Calculated properties

Ga<sub>8</sub>CoGd<sub>2</sub> (P4/mmm) was studied in r2SCAN meta-GGA, where its worst-axis resistivity scaling figure of merit ρ<sub>0</sub> × λ equals 36.3 ×10⁻¹⁶ Ω m².

Ir<sub>3</sub>Nd<sub>2</sub>Ge<sub>5</sub> (Ibam) was studied in r2SCAN meta-GGA, where its average QTAIM charge of Nd equals 1.63 e, its average QTAIM charge of Ir equals -1.16 e and its average QTAIM charge of Ge equals 0.05 e.